Simulation summary

formula  symmetry  method  result
TlBSe3  Cc  DFT-r2SCAN  first moment of the normalized thallium partial phonon density of states 34 cm^-1; first moment of the normalized boron partial phonon density of states 567 cm^-1; first moment of the normalized selenium partial phonon density of states 148 cm^-1
Ti2Si  I4/mcm  DFT-r2SCAN  first moment of the normalized titanium partial phonon density of states 234 cm^-1; first moment of the normalized silicon partial phonon density of states 340 cm^-1
SrSiF  R-3m  DFT-r2SCAN  first moment of the normalized strontium partial phonon density of states 134 cm^-1; first moment of the normalized silicon partial phonon density of states 270 cm^-1; first moment of the normalized fluorine partial phonon density of states 244 cm^-1
Na2PtO3  Fddd  DFT-r2SCAN  first moment of the normalized sodium partial phonon density of states 236 cm^-1; first moment of the normalized platinum partial phonon density of states 192 cm^-1; first moment of the normalized oxygen partial phonon density of states 461 cm^-1
Sr4RhTaO8  Cmmm  DFT-r2SCAN  first moment of the normalized strontium partial phonon density of states 133 cm^-1; first moment of the normalized rhodium partial phonon density of states 268 cm^-1; first moment of the normalized tantalum partial phonon density of states 192 cm^-1; first moment of the normalized oxygen partial phonon density of states 400 cm^-1
ZrTe5  Cmcm  r2SCAN+rVV10  first moment of the normalized zirconium partial phonon density of states 174 cm^-1; first moment of the normalized tellurium partial phonon density of states 99 cm^-1
InV2O6  P-1  r2SCAN+U  first moment of the normalized indium partial phonon density of states 149 cm^-1; first moment of the normalized vanadium partial phonon density of states 351 cm^-1; first moment of the normalized oxygen partial phonon density of states 442 cm^-1
Li2O2  P42/mnm  DFT-r2SCAN  first moment of the normalized lithium partial phonon density of states 442 cm^-1; first moment of the normalized oxygen partial phonon density of states 386 cm^-1
orthorhombic-I HfO2  -  DFT-r2SCAN  first moment of the normalized hafnium partial phonon density of states 166 cm^-1; first moment of the normalized oxygen partial phonon density of states 470 cm^-1
FeVAsO6  P42nm  r2SCAN+U  first moment of the normalized iron partial phonon density of states 251 cm^-1; first moment of the normalized vanadium partial phonon density of states 308 cm^-1; first moment of the normalized arsenic partial phonon density of states 294 cm^-1; first moment of the normalized oxygen partial phonon density of states 485 cm^-1
spinel Co3S4  -  DFT-r2SCAN  first moment of the normalized cobalt partial phonon density of states 235 cm^-1; first moment of the normalized sulfur partial phonon density of states 304 cm^-1
C10H6CaN4O4  I41/amd  r2SCAN+rVV10  first moment of the normalized calcium partial phonon density of states 220 cm^-1; first moment of the normalized carbon partial phonon density of states 889 cm^-1; first moment of the normalized oxygen partial phonon density of states 490 cm^-1; first moment of the normalized nitrogen partial phonon density of states 715 cm^-1; first moment of the normalized hydrogen partial phonon density of states 1662 cm^-1